DFT results

At the r2SCAN with HSE06's shift level, amorphous 83.7ZnO·8.7Al$_{2}$O$_{3}$·7.6SnO$_{2}$ (remark: a learned potential made the glass) shows an index of refraction at 633 nm of 1.976.
According to r2SCAN with HSE06's shift, amorphous Ga56Al36Sn8 oxide (remark: a learned potential made the glass) has an index of refraction at 633 nm of 1.823.
At the r2SCAN with HSE06's shift level, a-(In$_{2}$O$_{3}$)$_{0.342}$(SnO$_{2}$)$_{0.658}$ (remark: a learned potential made the glass) shows an index of refraction at 633 nm of 2.138.
According to r2SCAN with HSE06's shift, a-(In$_{2}$O$_{3}$)$_{0.375}$(SnO$_{2}$)$_{0.529}$(Ga$_{2}$O$_{3}$)$_{0.096}$ (remark: a learned potential made the glass) has an index of refraction at 633 nm of 2.075.